First-principles data

At the DFT (LDA) level, ScPtAgZn(110) surface [F-43m] (slab thickness = 4.5 Å) (remark: doubtful: it includes the strain energy of another functional's geometry) shows a surface energy σ of 1.6 J/m2. According to DFT-r2SCAN, ordered Hg0.25Zn0.75Te(010) surface [Cm] (slab thickness = 8.7 Å) has a surface energy σ of 0.2 J/m2.